GGA-PBE gives CoIr(11$\bar{2}$0) surface [R$\bar{3}$m] (6.7 Å thick film) (remark: not the ground state) a surface energy of 2.54 J/m².
PET-OMat-S (machine-learned potential) gives CN$_{4}$Nb$_{5}$(001) surface [I4/m] (4.4 Å thick film) a surface energy of 1.01 J/m².